Simulation summary

Q: What does r²SCAN+U+rVV10 give for RbCr2F12 in P1?
A: The ⟨q_Bader⟩(Rb) is 0.94 e, the ⟨q_Bader⟩(Cr) is 2.54 e and the ⟨q_Bader⟩(F) is -0.50 e.